First-principles data

formula & symmetry & system & theory & calculated band gap [eV] & lab value \\
\hline
Al2CO & R-3m & +2.25% biaxial (10-10) strain at constant perpendicular cell length & hybrid DFT (HSE06) & 1.46 & - \\
Cs2K2ZnP2 & R-3m & -0.75% biaxial strain parallel to (11-20) & hybrid DFT (HSE06) & 1.63 & - \\
CdIr2Sn2 & P-3m1 & +1% biaxial strain parallel to (0001) & hybrid DFT (HSE06) & 0.00 & - \\
HfSnO4 & I-4m2 & - & hybrid DFT (HSE06) & 4.90 & - \\
ScAl5N6 & P3m1 & - & hybrid DFT (HSE06) & 4.32 & - \\
Cd3BAsO3 & P63/mmc & on the lattice of Ca3BAsO3 & r2SCAN50 & 1.67 & - \\
Ba2Mn2FeCoP4 & C222 & pressurized to 9 GPa & HSEsol+SOC & 0.00 & - \\
β-NaS & P63/mmc & +2% biaxial strain in the (0001) plane & PBE0@PBE & 3.17 & - \\
AlGaTe3 & Cc & - & hybrid DFT (HSE06) & 1.21 & - \\
ordered Sr0.25Ca0.75S & Cmmm & - & PBEsol+D3 & 2.14 & - \\
LaNi2Ge & R-3m & - & HISS & 0.00 & - \\
ScGe & Cmcm & [001]–[100] shear strain: +1.5% & HISS & 0.00 & - \\
K3H2F & Immm & at 1.5 GPa & DD-PBE0 & 7.03 & - \\
Bi3S3O2 & I4/mmm & - & HSE06+D3(BJ) & 0.75 & - \\
Nb5Ni & Cmmm & +1% biaxial strain parallel to (001) & hybrid DFT (HSE06) & 0.00 & - \\
Cu3Au-type MnPt3 & - & - & HSE12s & 0.00 & - \\
PbTiO3 & R3m & cell parameters taken from PbHfO3 & PBEsol0 & 4.63 & - \\
Li4OBr2 & I4/mmm & +1.5% uniaxial strain along [110] & DFT (LDA) & 4.37 & - \\
In2BiSbS6 & Pmn21 & - & B3LYP & 2.47 & - \\
TiCu2Al & Fm-3m & -1.5% [110] uniaxial strain & SCAN & 0.00 & - \\
Li2MgZnH6 & R3 & pressurized to 3 GPa & r2SCANh & 3.77 & - \\
LuCuSi & P63/mmc & - & PBEsol+D3(BJ) & 0.00 & - \\
PbGeSi2O8 & Immm & - & DFT (LDA) & 1.48 & - \\
LuPd2Sn & Fm-3m & +0.75% shear strain between [001] and [110] & hybrid DFT (HSE06) & 0.00 & unstrained LuPd2Sn (BiF3 type, Fm-3m): band gap 0 eV (a metal, no gap) \\